Compound & Symmetry & System & Theory & Remark & Result & experiment \\
\hline
Ti3Co3GeSi2 & P-62m & As substituting for Si, 16.7% As & PBE & - & DOS near E$_F$ (about ±0.4 eV) 0.716 states/eV per atom & - \\
PtCoFe$_6$ & P4/mmm & - & PBEsol & - & DOS near E$_F$ (about ±0.4 eV) 0.783 states/eV per atom; spin polarization ratio near the Fermi energy -34.37 %; maximum spin magnetic moment on a single atom 2.697 μB & - \\
AgLi & R$\bar{3}$m & - & PBE & - & DOS near E$_F$ (about ±0.4 eV) 0.289 states/eV per atom & - \\
ZrHf$_5$N$_6$ & P$\bar{3}$m1 & - & r2SCAN & - & DOS near E$_F$ (about ±0.4 eV) 0.299 states/eV per atom & - \\
BaSrGa3Al & P3m1 & - & PBEsol & - & DOS near E$_F$ (about ±0.4 eV) 0.573 states/eV per atom & - \\
Ir$_2$RuSc$_3$P$_3$ & Amm2 & - & r2SCAN & - & DOS near E$_F$ (about ±0.4 eV) 0.429 states/eV per atom & - \\
MoTiS$_2$Se$_2$ & P3m1 & S$_{Se}$[0] center (next to 3 Ti), simulation box of 24 atoms & rev-vdW-DF2 & doubtful & DOS near E$_F$ (about ±0.4 eV) 0.268 states/eV per atom & - \\
MnTe & P63/mmc & - & LDA & - & DOS near E$_F$ (about ±0.4 eV) 1.245 states/eV per atom; spin polarization ratio near the Fermi energy -20.32 %; maximum spin magnetic moment on a single atom 1.606 μB & MnTe (NiAs type, P63/mmc): ordered moment 5 μB (for Mn) \\
Al$_{16}$Ir$_7$Ti$_6$ & Fm$\bar{3}$m & - & PBE & doubtful & DOS near E$_F$ (about ±0.4 eV) 0.465 states/eV per atom & - \\
Ge3Si2C & P3m1 & neutral Ge vacancy (next to 3 Ge and 1 Si), 24-atom cell & GFN1-xTB (tight binding) & - & DOS near E$_F$ (about ±0.4 eV) 0.273 states/eV per atom & - \\
CdMnO2 & R-3m & Al substituting for Mn, 1 in 7 & PBE & not the ground state & DOS near E$_F$ (about ±0.4 eV) 0.087 states/eV per atom; spin polarization ratio near the Fermi energy -7.11 %; total spin moment m$_s$ of the cell 29.97 μB; maximum spin magnetic moment on a single atom 4.420 μB & - \\
rock salt NiO & - & - & PBEsol & not the ground state & DOS near E$_F$ (about ±0.4 eV) 0.939 states/eV per atom & - \\
FeLiAs & P4/nmm & V$_{Li}$[0] center, simulation box of 24 atoms & PBEsol & - & DOS near E$_F$ (about ±0.4 eV) 0.635 states/eV per atom; spin polarization ratio near the Fermi energy -34.12 %; total spin moment m$_s$ of the cell 3.24 μB; maximum spin magnetic moment on a single atom 0.802 μB & - \\
TaNbTiN3 & P-6m2 & Bi substituting for Ti (site 2 of 2), 16.7% Bi & rSCAN & - & DOS near E$_F$ (about ±0.4 eV) 0.341 states/eV per atom & - \\
Al$_5$NiW$_2$ & P4/mmm & V$_{Al}$[0] center (next to 6 Al, 2 Ni and 4 W), simulation box of 32 atoms & PBEsol & doubtful & DOS near E$_F$ (about ±0.4 eV) 0.645 states/eV per atom; total spin moment m$_s$ of the cell 0.006 μB & - \\
Si$_4$GeC$_3$ & P$\bar{4}$3m & Ge$_{Si}$[0] center, simulation box of 32 atoms & PBE & doubtful & DOS near E$_F$ (about ±0.4 eV) 0.112 states/eV per atom & - \\